DFT results

[r2SCAN+U shifted to the HSE06 gap] PdNiCsF₆ (space group C2, #5): principal index of refraction at λ = 589 nm with vibration direction 15° from c = 1.54, index of refraction at 589 nm along a principal axis tilted 16° from a = 1.60, index of refraction for b-polarized light (589 nm) = 1.63
[DFT (r2SCAN)] YScO2(O2) (space group Cm): ratio of bulk modulus to shear modulus = 2.30, longitudinal elastic wave velocity (v_l) = 7.62 km s⁻¹, transverse acoustic velocity = 4.00 km s⁻¹, Debye sound velocity v_D = 4.47 km s⁻¹, T_Debye = 586 K, minimum lattice thermal conductivity = 1.7 W m-1 K-1
[r2SCAN+rVV10] C₂H₅Li₂NO₆S (space group Pna2₁, #33): conduction-band effective mass = 4.80 m_e
[DFT (r2SCAN)] RhLaSr₂ (space group P4/nmm, #129): electron occupation of the 5d subshell per lanthanum atom = 2.1, barycentre of the filled part of the La 5d band referenced to the Fermi energy = -1.96 eV, electron occupation of the 4f subshell per lanthanum atom = 0.2, barycentre of the filled part of the La 4f band referenced to the Fermi energy = -1.75 eV, electron occupation of the 4d subshell per rhodium atom = 8.5, barycentre of the filled part of the Rh 4d band referenced to the Fermi energy = -2.10 eV
[DFT (r2SCAN)] C₅H₅NO₄S (space group P2₁2₁2₁, #19): r²SCAN bandgap excluding SOC = 4.20 eV
[DFT (r2SCAN)] NbNiRuRh (space group Pmmm): imaginary part of the interband dielectric function at 3 eV = 29, imaginary part of the interband dielectric function at 5 eV = 8.8
[DFT (r2SCAN)] In₂Pd₂Mg (space group P3̄m1, #164): unscreened Drude plasma energy = 6.58 eV, lowest bare plasma energy over all polarisations = 6.53 eV, lowest plasmon energy = 12.18 eV, negative of the ratio of the real to the imaginary part of the permittivity at 633 nm = 0.29, percentage of solar radiation absorbed by an opaque slab = 35 %, visible transmittance T_vis at a film thickness of 10 nm = 42 %
[DFT (r2SCAN)] ScBe13 (space group Fm-3c): G = 127 GPa, E-modulus = 278 GPa, Poisson ratio (ν) = 0.10, ρ = 2.13 g cm⁻³, bulk modulus B = 115 GPa, universal anisotropy index A^U = 0.13 [lab value: density 2.088 g/cm³ (X-ray density)]
[DFT (r2SCAN)] Al₃Fe₂Y (space group Cmcm, #63): nearest-neighbour Fe–Al distance = 2.44 Å, nearest-neighbour Y–Al distance = 3.07 Å
[r2SCAN+rVV10] SrPtAuBi2 (space group P21/m): Sr 4d PDOS at E_F (states/eV/Sr atom) = 0.26, Pt 5d PDOS at E_F (states/eV/Pt atom) = 0.38, Au 5d PDOS at E_F (states/eV/Au atom) = 0.077, Bi 6s PDOS at E_F (states/eV/Bi atom) = 0.038, Bi 6p PDOS at E_F (states/eV/Bi atom) = 0.47
[DFT (r2SCAN)] AlCo₂B₂ (space group P4/mbm, #127): bare plasma frequency ω_pl = 3.06 eV, rms Fermi velocity ⟨v_F²⟩^(1/2) = 3.11 ×10⁵ m/s, interconnect figure of merit ρλ = 17.3 ×10⁻¹⁶ Ω m², smallest principal plasma frequency = 2.57 eV, largest principal plasma frequency = 3.87 eV, product of bulk resistivity and mean free path (ρ_0λ) along the optimal axis = 11.9 ×10⁻¹⁶ Ω m²
[DFT (r2SCAN)] Pd₆La₆P₁₇ (space group I4̄3m, #217): Bader partial charge averaged over La sites = 1.72 e, Bader partial charge averaged over Pd sites = -0.33 e, Bader partial charge averaged over P sites = -0.49 e
[DFT (r2SCAN)] FeWV₂ (space group Pmma, #51): average Bader volume per V atom = 10.4 Å3, average Bader volume per W atom = 18.6 Å3, average Bader volume per Fe atom = 14.6 Å3
[r2SCAN+rVV10] Hf₄SrSe₈ (space group R3̄m, #166): imaginary part of the interband dielectric function at 0.5 eV = 3.8, imaginary part of the interband dielectric function at 0.75 eV = 0.64, imaginary part of the interband dielectric function at 1 eV = 0.21, imaginary part of the interband dielectric function at 1.25 eV = 0.08, imaginary part of the interband dielectric function at 1.5 eV = 0.04, imaginary part of the interband dielectric function at 2 eV = 0.48
[DFT (r2SCAN)] GaPtMo₃N (space group P2₁3, #198): elastic constant C11 = 405 GPa, elastic constant C12 = 210 GPa, elastic constant C44 = 125 GPa
[DFT (r2SCAN)] MgCu4In (space group F-43m): DOS at the Fermi level = 0.43 per eV per atom
[DFT (r2SCAN)] CaRh12B6 (space group R-3m): electron occupation of the 4d subshell per rhodium atom = 8.1, barycentre of the filled part of the Rh 4d band referenced to the Fermi energy = -3.16 eV, electron occupation of the 2p subshell per boron atom = 2.4, barycentre of the filled part of the B 2p band referenced to the Fermi energy = -4.46 eV
[r2SCAN+U] ScNiF₅ (space group C2/c, #15): highest spin moment in any atom-centred sphere = 1.75 μB, average spin splitting in the highest 1 eV of occupied states = 0.016 eV, average spin splitting within 1 eV above the conduction band minimum = 0.006 eV, energy of the lowest competing magnetic order relative to the lowest altermagnetic order = 0.0 meV per magnetic atom
[DFT (r2SCAN)] Au₂Ir₃La₆ (space group C2/m, #12): electron occupation of the 5d subshell per lanthanum atom = 2.0, barycentre of the filled part of the La 5d band referenced to the Fermi energy = -2.46 eV, electron occupation of the 4f subshell per lanthanum atom = 0.2, barycentre of the filled part of the La 4f band referenced to the Fermi energy = -2.35 eV, electron occupation of the 5d subshell per iridium atom = 8.0, barycentre of the filled part of the Ir 5d band referenced to the Fermi energy = -2.64 eV
[DFT (r2SCAN)] Pt₃Rh₃Ti₂ (space group Pmmm, #47) (remark: metallic, and in good metals electrons carry most of the heat): ratio of bulk modulus to shear modulus = 1.79, longitudinal elastic wave velocity (v_l) = 5.65 km s⁻¹, transverse acoustic velocity = 3.20 km s⁻¹, Debye sound velocity v_D = 3.55 km s⁻¹, T_Debye = 435 K, minimum lattice thermal conductivity = 1.1 W m-1 K-1
[DFT (r2SCAN)] gamma-MoNa₂O₄: elastic constant C44 = 2.7 GPa, elastic constant C55 = 19.1 GPa, elastic constant C66 = 17.9 GPa
[r2SCAN+rVV10] UAc₂Tl₂S₆ (space group C2/m, #12): E_f = -1.70 eV per atom
[r2SCAN+rVV10] KCuZrTeSe2 (space group Cmcm): average Bader volume per K atom = 21.4 Å3, average Bader volume per Cu atom = 14.3 Å3, average Bader volume per Zr atom = 14.0 Å3, average Bader volume per Te atom = 37.5 Å3, average Bader volume per Se atom = 35.2 Å3
[r2SCAN+rVV10] K4CuAgAs2 (space group C2/m): hole effective mass m_h* at 10° to the [101] axis = 2.1 m_e, hole effective mass m_h* at 6° to the [101̄] axis = 3.2 m_e, hole effective mass along b = 4.1 m_e
[DFT (r2SCAN)] VCo2Cu (space group Fm-3m): C_abs/V of a small sphere in water (400–700 nm) = 7.7 μm²/μm³, C_abs/V of a small sphere in water (700–1350 nm) = 3.4 μm²/μm³
[r2SCAN+rVV10] Cs2Ce2ScS6 (space group C2/m): current spin polarisation P = 100 %
[DFT (r2SCAN)] La2Sc2Ge2C (space group I4/mmm): bulk modulus B = 74 GPa
[r2SCAN+rVV10] RhLiCs₂Cl₆ (space group P3̄m1, #164): energy separation ΔE to the next valence band = 0.00 eV
[DFT (r2SCAN)] Na4Pa3UN8 (space group R-3m): electron occupation of the 6d subshell per protactinium atom = 1.9, centroid of the occupied Pa 6d PDOS (E_VBM = 0) = -3.47 eV, electron occupation of the 5f subshell per protactinium atom = 1.5, centroid of the occupied Pa 5f PDOS (E_VBM = 0) = -2.23 eV, electron occupation of the 6d subshell per uranium atom = 1.8, centroid of the occupied U 6d PDOS (E_VBM = 0) = -3.43 eV
[DFT (r2SCAN)] Pt6AuB3 (space group P1): imaginary part of the interband dielectric function at 0.5 eV = 108, imaginary part of the interband dielectric function at 0.75 eV = 59, imaginary part of the interband dielectric function at 1 eV = 41, imaginary part of the interband dielectric function at 1.25 eV = 31, imaginary part of the interband dielectric function at 1.5 eV = 25, imaginary part of the interband dielectric function at 2 eV = 20
[DFT (r2SCAN)] LaNaCsF₅ (space group C2/c, #15): conduction-band effective mass at 10° from [101̄] = 0.55 m_e, electron effective mass perpendicular to that direction = 0.63 m_e
[DFT (r2SCAN)] Sr5In5Sn (space group P-6m2): average Bader volume per Sr atom = 23.6 Å3, average Bader volume per In atom = 34.8 Å3, average Bader volume per Sn atom = 68.3 Å3